We ran r2SCAN+rVV10 on chlorinated α-Al2O3(0001), with 5.1 terminal Cl and 5.1 bridging OH per nm² (remark: a thin slab's edges, which may be those of its other face) and found that its valence band edge energy on the absolute vacuum scale is -8.77 eV and its CBM vs. vacuum is -2.81 eV.

When Si0.5Ge0.5(100)-(2×1), with one Cl on each dimer atom is calculated with HSE06//r2SCAN+rVV10 (remark: one random arrangement of the alloy; a thin slab's edges, which may be those of its other face), the valence band edge energy on the absolute vacuum scale is -6.55 eV and the CBM vs. vacuum is -4.89 eV.

We ran r2SCAN+rVV10 + spin-orbit coupling on free-standing monolayer WS2 (2H) under 2% biaxial compression (remark: such values missed their lab check) and found that its VBM w.r.t. vacuum is -5.65 eV.

We ran r2SCAN+rVV10 on bare anatase TiO2(101) (remark: a thin slab's edges, which may be those of its other face) and found that its valence band edge energy on the absolute vacuum scale is -7.74 eV and its CBM vs. vacuum is -5.00 eV.

We ran rev-vdW-DF2 on free-standing monolayer GeSe (puckered) (remark: such values missed their lab check) and found that its VBM w.r.t. vacuum is -4.71 eV.

When Ge(100)-(2×1), with one H on each dimer atom is calculated with r2SCAN+rVV10 (remark: a thin slab's edges, which may be those of its other face), the valence band maximum relative to the vacuum level is -4.90 eV and the conduction band minimum relative to the vacuum level is -3.54 eV.

When 4H-SiC(0001), with one OH on each top Si atom is calculated with r2SCAN+rVV10 (remark: an idealized termination; a thin slab's edges, which may be those of its other face), the valence band edge energy on the absolute vacuum scale is -5.78 eV and the CBM vs. vacuum is -2.99 eV.

When Si(111), with one Cl on each top Si atom is calculated with HSE06+D3(BJ)//r2SCAN+rVV10 (remark: a thin slab's edges, which may be those of its other face), the valence band maximum relative to the vacuum level is -6.26 eV and the conduction band minimum relative to the vacuum level is -4.64 eV.

We ran HSE06 on free-standing monolayer MoS2 (2H) under 2% biaxial tension (remark: such values missed their lab check) and found that its VBM w.r.t. vacuum is -6.28 eV.

When amorphous Ta2O5 with 4.7 OH per nm² is calculated with r2SCAN+rVV10 (remark: one small patch, and a learned potential made the glass; the surface is metastable, as it has a lower form; a thin slab's edges, which may be those of its other face), the valence band edge energy on the absolute vacuum scale is -6.63 eV and the CBM vs. vacuum is -2.87 eV.

When monolayer 1T-HfS2 is calculated with HSE06+D3(BJ)//r2SCAN+rVV10 (remark: a thin slab's edges, which may be those of its other face), the valence band maximum relative to the vacuum level is -7.02 eV and the conduction band minimum relative to the vacuum level is -4.89 eV.

We ran r2SCAN+rVV10 on bare MgO(100) (remark: a thin slab's edges, which may be those of its other face) and found that its valence band edge energy on the absolute vacuum scale is -5.45 eV and its CBM vs. vacuum is -1.36 eV.